HSE run on BaPdP [P213], neutral C_i, 24-atom host supercell, chemical potentials taken from the elemental phases (remark: doubtful: it includes the strain energy of another functional's geometry) finished: energy of formation = 2.81 eV